Formula	Space group	Theory	Formation energy [eV/atom]
CdRuPdIn	F4̄3m, no. 216	HSE06	-0.24